Benchmark for CuAu3 (Pm-3m)

Resistivity at 300 K. Measurements give 3.7 μΩ cm (ordered L1_2, 298 K, phonon part only, residual resistivity subtracted). Calculations give 6 μΩ cm with PBEsol with spin–orbit coupling, 5.011 μΩ cm with r2SCAN and 4.764 μΩ cm with PBEsol.